Simulation summary

MnCu₂Sn (space group I4/mmm, No. 139); DFT (LDA) (remark: not the ground state); DOS near EF (about ±0.4 eV): 0.484 states/eV per atom; max. atomic spin moment ms: 3.410 μB; vs measured: MnCu2Sn (Heusler, Fm-3m): ordered moment = 4.1 μB (for Mn)
Sr₂CaMgCu₄Sb₄ (space group C2/m, No. 12); BEEF-vdW; DOS near EF (about ±0.4 eV): 0.114 states/eV per atom
Mo₄MnGaSe₈ (space group F4̄3m, No. 216), under biaxial strain of -1% in the (111) plane; DFT-PBEsol; DOS near EF (about ±0.4 eV): 0.453 states/eV per atom; spin polarization near the Fermi level: -73.61 %; max. atomic spin moment ms: 2.685 μB; ΔE vs. the undeformed cell: 1.671 meV atom⁻¹; mean in-plane stress (negative in compression): -1.347 GPa
Mg3LuTi2N3O3 (space group C2/m); AM05; DOS near EF (about ±0.4 eV): 0.289 states/eV per atom
Y₂NiPdAs₂ (space group Pmc2₁, No. 26); DFT (LDA); DOS near EF (about ±0.4 eV): 0.431 states/eV per atom
Nb₄VB₆ (space group Cmmm, No. 65); SOGGA11; DOS near EF (about ±0.4 eV): 0.356 states/eV per atom
TaTiVWS₈ (space group P2/m, No. 10); vdW-DF2; DOS near EF (about ±0.4 eV): 0.541 states/eV per atom; spin polarization near the Fermi level: 21.75 %; max. atomic spin moment ms: 1.408 μB
Zr₂PtNiSi₄ (space group Cmc2₁, No. 36), Cmc21 ordering, 100% unlike pairs; DFT-PBEsol; DOS near EF (about ±0.4 eV): 0.501 states/eV per atom; configurational energy (Pm ordering taken as zero): -7.424 meV atom⁻¹
USb₂ (uranium diantimonide) (space group P4/nmm, No. 129); vdW-DF-cx+SOC; DOS near EF (about ±0.4 eV): 1.738 states/eV per atom
Magnéli phase V₉O₁₇, under biaxial strain of -0.75% in the (001) plane; DFT-PBEsol; DOS near EF (about ±0.4 eV): 0.542 states/eV per atom; spin polarization near the Fermi level: 69.91 %; max. atomic spin moment ms: 1.067 μB
In₁₂C₂P₃N (space group P1, No. 1), under biaxial strain of -1.2% in the (001) plane; DFT-HSE06; DOS near EF (about ±0.4 eV): 0.216 states/eV per atom; ΔE vs. the undeformed cell: 1.547 meV atom⁻¹; mean in-plane stress (negative in compression): -1.003 GPa
FeF3 (space group Pm-3m), spins up-down-up-down; LDA (VWN); DOS near EF (about ±0.4 eV): 0.332 states/eV per atom; max. atomic spin moment ms: 3.901 μB; ΔE vs. the FM-start solution: -91.22 meV per Fe atom; vs measured: FeF3 (pyrochlore, Fd-3m): ordered moment = 3.32 μB (for Fe, neutron diffraction)
PtMn (space group P4/mmm, No. 123); DFT-PBEsol (remark: doubtful: the run may have ended in a false, metastable or unconverged electronic or spin state); DOS near EF (about ±0.4 eV): 0.631 states/eV per atom; max. atomic spin moment ms: 3.499 μB; vs measured: ordered moment = 4.3 μB (for Mn, atomically ordered)
LiNbIrAl (space group P4̄2m, No. 111), under biaxial strain of +0.8% in the (100) plane; DFT-PBEsol; DOS near EF (about ±0.4 eV): 0.263 states/eV per atom; ΔE vs. the undeformed cell: 1.360 meV atom⁻¹; mean in-plane stress (negative in compression): 1.837 GPa
NTe (space group Cmcm, No. 63); rev-vdW-DF2; DOS near EF (about ±0.4 eV): 0.238 states/eV per atom
MoCo₂Pt (space group I4/mmm, No. 139), 5 GPa; DFT-r2SCAN; DOS near EF (about ±0.4 eV): 0.519 states/eV per atom; max. atomic spin moment ms: 1.924 μB